Computed values

Q: What does PBEsol give for Ni incorporated on the Pd sublattice (Ni$_{Pd}$) in Ca$_3$Pd$_4$Al$_4$ (I-42m, tetragonal) (1 of 12 replaced)?
A: The substitutional energy is 0.99 eV.

Q: What does vdW-DF-cx give for TaCr$_2$S$_6$ (P-31m, trigonal) (remark: doubtful: it includes the strain energy of another functional's geometry)?
A: The alloy formation enthalpy from the P-3m1 parent compounds TaS$_2$ and CrS$_2$ is -42.60 meV atom⁻¹.

Task: estimate the SevenNet-l3i5 (machine-learned potential) result for Se substituting for C in Mo2GaC MAX phase (P63/mmc) (1 in 8).
Answer: substitutional energy 2.35 eV

Task: estimate the r2SCAN result for a (11-20) slab of NaLi$_4$NBr$_2$ (R-3m, rhombohedral) (5.7 Å thin film).
Answer: electron affinity 1.50 eV

Q: What does PBEsol give for the (111) surface of ZrCd3 (Pm-3m) (10.0 Å film) (remark: doubtful)?
A: The electronic density of states near the Fermi level (within about 0.2 eV) is 0.829 states/eV per atom.

Q: What does optB88-vdW give for a (110) slab of TiTaWAl (P4mm, tetragonal) (11.5 Å thin film)?
A: The work function Φ is 4.97 eV.

Q: What does HSE06 give for a (11-20) slab of LaIrAs$_2$ (R-3m, rhombohedral) (6.1 Å thin film)?
A: The calculated electronic band gap is 0.00 eV.

Q: What does LDA give for I incorporated on the Se sublattice (I$_{Se}$) (next to 3 Cu and 1 Ti) in TiCu$_6$GeSe$_8$ (I-4m2, tetragonal) (1 of 16 replaced) (remark: doubtful: it includes the strain energy of another functional's geometry)?
A: The substitutional energy is -0.71 eV.

Q: What does r2SCAN+rVV10+SOC give for a (11-20) slab of Zr$_4$Sn$_2$CN (P-3m1, trigonal) (5.0 Å thin film)?
A: The work function Φ is 3.29 eV.

Task: estimate the HSE06 result for Sc$_3$Pt$_3$CuGe$_2$ (P-62m, hexagonal) (remark: doubtful: it includes the strain energy of another functional's geometry).
Answer: ΔH$_f$ -1.10 eV per atom

Q: What does PBEsol give for Sn$_3$SiGe$_4$ (Cm, monoclinic)?
A: The electronic density of states near the Fermi level (within about 0.4 eV) is 0.124 states/eV per atom.

Q: What does PBEsol give for Ce2Br5 (P21/m)?
A: The ΔH$_f$ is -1.91 eV per atom.

Task: estimate the PBEsol result for C incorporated on the N sublattice (C$_{N}$) (next to 1 Al and 3 In) in InAlN$_2$ (R3m, rhombohedral) (1 of 16 replaced).
Answer: substitutional energy 3.56 eV

Task: estimate the HSE06 result for a (010) slab of MgCdS$_2$ (Pna2$_1$, orthorhombic) (4.1 Å thin film).
Answer: average nearest-neighbor distance ⟨d$_{NN}$⟩ 2.391 angstrom, slab thickness between the outermost nuclei 2.419 angstrom and shortest interatomic distance d$_{min}$ 2.366 angstrom

Task: estimate the r2SCAN+SOC result for Pt substituting for Ir in Sr2Ca6Ir (Fm-3m) (1 in 4).
Answer: electronic density of states near the Fermi level (within about 0.4 eV) 0.881 states/eV per atom

Task: estimate the r2SCAN+rVV10 result for a neutral O interstitial defect (O$_{i}$) in Mg$_3$Zn$_5$S$_5$Te$_3$ (P3m1, trigonal) (vs. pure elements, 48 atoms/cell) (remark: doubtful: it includes the strain energy of another functional's geometry).
Answer: E$_{form}$ -2.16 eV

Q: What does r2SCAN give for Ta incorporated on the Hf sublattice (Ta$_{Hf}$) (next to 6 C) in HfZrCN (P3m1, trigonal) (1 of 8 replaced)?
A: The a is 3.206 angstrom, the lattice parameter c is 10.97 angstrom, the mean distance between the dopant and its 6 nearest neighbours is 2.269 angstrom and the ΔV/V (per-atom volumes) is -0.903 %.

Task: estimate the LAK result for V$_6$RhNi (Pm-3, cubic).
Answer: electronic density of states near the Fermi level (within about 0.4 eV) 0.989 states/eV per atom

Task: estimate the MS1 result for Cl incorporated on the Se sublattice (Cl$_{Se}$) (site 4 of 6) in Pt$_5$Se$_6$Te$_4$ (P3m1, trigonal) (1 of 18 replaced) (remark: doubtful: it includes the strain energy of another functional's geometry).
Answer: substitutional energy 0.67 eV

Task: estimate the r2SCAN result for Co$_2$Pd$_3$Ni$_2$ (R3m, rhombohedral).
Answer: volume per atom 12.8 Å³ per atom

Task: estimate the HSE06 result for Mg incorporated on the Ga sublattice (Mg$_{Ga}$) (site 1 of 2) in In$_3$GaO$_6$ (R-3, rhombohedral) (1 of 4 replaced) (remark: doubtful: it includes the strain energy of another functional's geometry).
Answer: substitutional energy 1.32 eV

Q: What does r2SCAN give for I incorporated on the S sublattice (I$_{S}$) (site 1 of 2) in Sc$_8$P$_3$S$_4$O (R-3m, rhombohedral) (1 of 8 replaced)?
A: The electronic density of states near the Fermi level (within about 0.4 eV) is 0.426 states/eV per atom.

Q: What does HSE06 give for a (010) slab of Cd$_2$Hg$_3$STe$_4$ (Cm, monoclinic) (9.0 Å thin film)?
A: The ionization energy is 5.68 eV.

Q: What does PBEsol give for a (11-20) slab of RbScTe$_2$ (R-3m, rhombohedral) (6.4 Å thin film)?
A: The calculated electronic band gap is 0.77 eV.

Q: What does rVV10 give for Cl incorporated on the S sublattice (Cl$_{S}$) (site 8 of 10) in Hf$_2$ZrTi$_2$S$_{10}$ (P3m1, trigonal) (1 of 30 replaced) (remark: doubtful)?
A: The total spin magnetic moment of the cell is 0.428 Bohr magnetons and the largest on-site spin moment is 0.061 Bohr magnetons.

Q: What does PBEsol give for In$_4$PSb$_3$ (R3m, rhombohedral) (remark: without LO-TO splitting)?
A: The highest Γ-point phonon frequency is 291 cm-1.

Task: estimate the PBEsol result for Mg$_6$YTi (P4/mmm, tetragonal) (remark: doubtful).
Answer: electronic density of states near the Fermi level (within about 0.4 eV) 0.835 states/eV per atom

Task: estimate the r2SCAN+SOC result for a (001) slab of TiSnS$_4$ (P2$_1$/c, monoclinic) (6.1 Å thin film) (remark: doubtful: the cells may differ in a second way, such as a distortion that only some of them made, so their differences needn't come from the stated change).
Answer: electron affinity 4.42 eV

Q: What does PET-MAD-S 1.6+D3(BJ) (machine-learned potential) give for In$_4$TeS$_3$ (Pm, monoclinic)?
A: The Debye temperature derived from elastic moduli is 206.1 K.

Task: estimate the HSE06 result for RhBi2 (P21/c) (remark: doubtful: it includes the strain energy of another functional's geometry).
Answer: ΔH$_f$ -0.35 eV per atom

Task: estimate the PET-OMat-S (machine-learned potential) result for a neutral Ag-on-La antisite (Ag$_{La}$) (next to 3 Ag and 4 Ni) in La$_2$NiAg (P2$_1$/m, monoclinic) (vs. pure elements, 32 atoms/cell).
Answer: E$_{form}$ 0.83 eV

Task: estimate the r2SCAN result for a neutral vacancy on the Hf sublattice (V$_{Hf}$) (next to 3 Se and 3 Te) in a sheet of Hf$_2$TiSe$_4$Te$_2$ (vs. pure elements, 27 atoms/cell).
Answer: E$_{form}$ 5.48 eV